With PET-OMAD-S (machine-learned potential), we obtain for MoRuSi in F-43m a polycrystalline longitudinal sound velocity of 6.430 km/s, a transverse wave speed cT in a polycrystalline solid of 3.096 km/s and a Debye temperature from elastic constants of 412.5 K.
With PET-OMAD-S (machine-learned potential), we obtain for AlB3N4 in Cm a polycrystalline longitudinal sound velocity of 13.07 km/s, a transverse wave speed cT in a polycrystalline solid of 7.890 km/s and a Debye temperature from elastic constants of 1357 K.
With PET-OMAD-S (machine-learned potential), we obtain for Heusler TiNi2Ga in Fm-3m a polycrystalline longitudinal sound velocity of 5.454 km/s, a transverse wave speed cT in a polycrystalline solid of 2.515 km/s and a Debye temperature from elastic constants of 365.7 K.
With PBEsol, we obtain for LiNi3H4 in Pm-3m a polycrystalline longitudinal sound velocity of 6.606 km/s, a transverse wave speed cT in a polycrystalline solid of 3.507 km/s and a Debye temperature from elastic constants of 638.3 K.
With LDA, we obtain for Sc3PtAu2 in P-3m1 a polycrystalline longitudinal sound velocity of 4.150 km/s, a transverse wave speed cT in a polycrystalline solid of 1.909 km/s and a Debye temperature from elastic constants of 245.5 K.
Calculations on La4P3Te in Pm-3m with PBEsol yield a polycrystalline longitudinal sound velocity of 4.817 km/s, a transverse wave speed cT in a polycrystalline solid of 2.740 km/s and a Debye temperature from elastic constants of 297.8 K.
Calculations on ordered Sc0.5In0.5N in R-3m ((10-10) biaxial strain, ε = +2.4%) with PBEsol yield a polycrystalline longitudinal sound velocity of 6.784 km/s, a transverse wave speed cT in a polycrystalline solid of 3.859 km/s and a Debye temperature from elastic constants of 553.8 K.
Calculations on L12 TiZn3 with PET-OMAD-S (machine-learned potential) yield a polycrystalline longitudinal sound velocity of 4.723 km/s, a transverse wave speed cT in a polycrystalline solid of 2.632 km/s and a Debye temperature from elastic constants of 359.4 K.
With PBEsol, we obtain for ordered Ga0.5Al0.5N in R-3m ((11-20) biaxial strain, ε = +2%) a polycrystalline longitudinal sound velocity of 8.643 km/s, a transverse wave speed cT in a polycrystalline solid of 5.250 km/s and a Debye temperature from elastic constants of 825.4 K.
In the lab, GaSb (F-43m) shows a longitudinal speed of sound of 4.3 km/s, a transverse speed of sound of 2.52 km/s and a Debye temperature of 265 K (bulk value). With PBE, we obtain for zinc-blende GaSb in F-43m a polycrystalline longitudinal sound velocity of 3.950 km/s, a transverse wave speed cT in a polycrystalline solid of 2.289 km/s and a Debye temperature from elastic constants of 243.3 K.
With PET-OMAD-S (machine-learned potential), we obtain for rock-salt BaTe a polycrystalline longitudinal sound velocity of 3.114 km/s, a transverse wave speed cT in a polycrystalline solid of 1.728 km/s and a Debye temperature from elastic constants of 165.0 K.
When InN (P63mc) is measured, the Debye temperature is 660 K (calorimetric, fit over narrow temperature range, heat capacity Debye fit). Calculations on B1 InN with PBEsol yield a polycrystalline longitudinal sound velocity of 6.112 km/s, a transverse wave speed cT in a polycrystalline solid of 3.504 km/s and a Debye temperature from elastic constants of 498.6 K.